Computed values

Task: estimate the SevenNet-0 (machine-learned potential) result for Zr3IrCoNiAl3 (P-6).
Answer: formation energy -0.72 eV/atom

Task: estimate the PBEsol result for NpH3 (P-3m1) (+1.2% biaxial strain in the (0001) plane) (remark: doubtful: the result may have an error that comes from the set-up or the analysis).
Answer: largest spin moment on one atom 2.769 μB